Simulation summary

## rearranged configuration of a-InGaZnO₄ with surface OH after HF adsorption at 6.9 molecules/nm², surface area of 1.16 nm² per cell
RPBE//r2SCAN+rVV10 results
remark: a rebuilt layer, which a real surface needn't reach; one patch of a glass that a learned potential made
E_vac(modified) − E_vac(unmodified), each relative to the potential deep in the slab: 0.47 eV

## methylated amorphous SiO2 (a model of SiOCH), with 2.8 Si-CH3 and 1.4 OH per nm², bis(ethylcyclopentadienyl)ruthenium adsorbed on a full inhibitor layer of (tert-butyl)(dimethylamino)dimethylsilane (bound by SiMe2(tBu)(NMe2) + H* → SiC6H15* + C2H7N; 0.7 per nm²), 1.45 nm² cell, gas at 10 Pa
transition-state theory on ωB97M-V//r2SCAN+rVV10 results
remark: not checked against measurements; one patch of a glass that a learned potential made; the slab may have a lower form; with estimated vibrations
log10 θ_eq of the intact molecule at 250 °C, neglecting reactions: -6.3

## bare monoclinic HfO2(-111), ordered monolayer of the amine C4H11N (R-NH2 → RNH2*, R = butyl), 4.58 molecules per nm², 2 per cell
optB88-vdW on rev-vdW-DF2 geometries results
remark: this kind of calculation missed its lab check; such changes were mostly too negative
ΔΦ (vacuum level shift, no band bending): -2.67 eV

## AlHF₂ on Ru(0001)
r2SCAN+rVV10//rev-vdW-DF2 results
remark: the same calculation in rev-vdW-DF2 missed its lab check on binding energies
G_ads (harmonic), 10 Pa, 200 °C: -1.62 eV
G_ads (harmonic), 10 Pa, 300 °C: -1.37 eV
G_ads (harmonic), 10 Pa, 400 °C: -1.12 eV